Q: What does r²SCAN give for Pd$_{12}$ZnBi$_{3}$ intermetallic in #123?
A: The G is 44.6 GPa, the modulus of elasticity is 122 GPa, the Poisson's ratio (μ) is 0.36, the density is 12.4 g/cm³, the inverse volume compressibility is 148 GPa and the elastic anisotropy index Aᵁ is 0.30.

Task: estimate the r²SCAN result for C14 Mn$_{2}$Ta.
Answer: G 115 GPa, modulus of elasticity 261 GPa, Poisson's ratio (μ) 0.13, density 11.3 g/cm³, inverse volume compressibility 118 GPa and elastic anisotropy index Aᵁ 0.05

Q: What does r2SCAN+rVV10 give for silver tetrachlorogallate (AgGaCl$_{4}$) in #82?
A: The G is 3.0 GPa, the modulus of elasticity is 8.3 GPa, the Poisson's ratio (μ) is 0.40, the density is 3.31 g/cm³, the inverse volume compressibility is 13.0 GPa and the elastic anisotropy index Aᵁ is 3.0.

Task: estimate the r²SCAN result for the scandium gallium germanide Sc$_{2}$GaGe$_{2}$ in #71.
Answer: G 47.5 GPa, modulus of elasticity 121 GPa, Poisson's ratio (μ) 0.28, density 5.45 g/cm³, inverse volume compressibility 90.5 GPa and elastic anisotropy index Aᵁ 0.79

Q: What does r²SCAN give for ZnYPO in #166?
A: The G is 61.8 GPa, the modulus of elasticity is 156 GPa, the Poisson's ratio (μ) is 0.26, the density is 5.09 g/cm³, the inverse volume compressibility is 108 GPa and the elastic anisotropy index Aᵁ is 0.10.

Q: What does r2SCAN+rVV10 give for Sr$_{2}$OI$_{2}$ in #72?
A: The G is 11.6 GPa, the modulus of elasticity is 30.9 GPa, the Poisson's ratio (μ) is 0.33, the density is 4.73 g/cm³, the inverse volume compressibility is 28.9 GPa and the elastic anisotropy index Aᵁ is 1.8.

Q: What does r²SCAN give for the rhodium palladium germanide RhPdGe in #62?
A: The G is 47.1 GPa, the modulus of elasticity is 130 GPa, the Poisson's ratio (μ) is 0.38, the density is 10.7 g/cm³, the inverse volume compressibility is 168 GPa and the elastic anisotropy index Aᵁ is 1.2.

Task: estimate the r²SCAN result for La$_{3}$AgAl$_{2}$ intermetallic in #123.
Answer: G 25.6 GPa, modulus of elasticity 65.6 GPa, Poisson's ratio (μ) 0.28, density 5.79 g/cm³, inverse volume compressibility 50.0 GPa and elastic anisotropy index Aᵁ 1.4

Task: estimate the r²SCAN result for SrPt$_{2}$CuGa intermetallic in #119.
Answer: G 26.7 GPa, modulus of elasticity 74.0 GPa, Poisson's ratio (μ) 0.38, density 10.5 g/cm³, inverse volume compressibility 105 GPa and elastic anisotropy index Aᵁ 0.32

As measured, ZnAs2 (P21/c) has a density of 5.08 g/cm³ and a bulk modulus of 56 GPa.
Q: What does r²SCAN give for ZnAs2 in P43212?
A: The G is 35.7 GPa, the modulus of elasticity is 89.8 GPa, the Poisson's ratio (μ) is 0.26, the density is 5.11 g/cm³, the inverse volume compressibility is 61.4 GPa and the elastic anisotropy index Aᵁ is 0.25.

Q: What does r²SCAN give for TaMnNi$_{4}$ intermetallic in #216?
A: The G is 122 GPa, the modulus of elasticity is 308 GPa, the Poisson's ratio (μ) is 0.26, the density is 10.8 g/cm³, the inverse volume compressibility is 217 GPa and the elastic anisotropy index Aᵁ is 0.10.

Q: What does r²SCAN give for the scandium titanium nitride Sc$_{5}$TiN$_{6}$ in #12?
A: The G is 178 GPa, the modulus of elasticity is 423 GPa, the Poisson's ratio (μ) is 0.19, the density is 4.50 g/cm³, the inverse volume compressibility is 227 GPa and the elastic anisotropy index Aᵁ is 0.01.